Computed values

crystal & system & method & remark & shortest nonbonded H···Zn distance between adsorbate H and surface Zn [Å] & largest adsorption-induced change in B-H bond length [Å] \\
\hline
B2H6 adsorbed on hydroxylated wurtzite ZnO(10-10), with 3.0 terminal OH, 3.0 bridging OH and 3.0 H2O per nm² & coverage 0.75 per nm², intact & r²SCAN+rVV10 & at best metastable, as a reacted form is lower in r2SCAN+rVV10 & 3.03 & 0.006 \\